Computed values

We ran vdW-DF2 on adsorbed OH on bare Ag(111) (undissociated, 0.87 molecules/nm²) and found that its shortest adsorbate–surface O–Ag distance is 2.34 Å.